| formula | symmetry | system | theory | result | experiment |
|---|---|---|---|---|---|
| CoAgAl | I4mm | (100) surface, 8.7 Å film | DFT (PBEsol) | magnetic moment 0.27 μB per atom | - |
| rock-salt CaO | Fm-3m | - | hybrid DFT (HSE06) | lattice constant a 4.798 Å | a = 4.81 Å (cubic, powder, 298 K, X-ray diffraction) |